DFT results

formula	case	functional	remark	result
slab model of the monoclinic Hf0.5Zr0.5O2 (-111) surface (P21/c, free-standing, 6 cation layers)	Hf–Zr alternating planes, no adsorbates, 2 Sm_Hf + 1 V_O / 44 Å², dopants in cation layer 2 counted from the surface	r2SCAN on r2SCAN+rVV10 geometries	not checked against measurements; includes a move of the O vacancy to the surface	samarium dissolution energy (bixbyite Sm2O3 in, monoclinic HfO2 out) 0.336 eV per Sm; Δ(E_vac,near − E_vac,far) on doping (faces near to and far from the dopants) -0.24 eV
slab model of the monoclinic HfO2 (001) surface (P21/c, free-standing, 6 cation layers)	2×1 cell, bare faces, 2 samarium in place of hafnium and 1 oxygen vacancy per 53 Å² cell, dopants in the middle layers	one-shot HSE06 on r2SCAN+rVV10 orbitals and geometries	not checked against measurements; the doped film is only metastable	samarium dissolution energy (bixbyite Sm2O3 in, monoclinic HfO2 out) 0.845 eV per Sm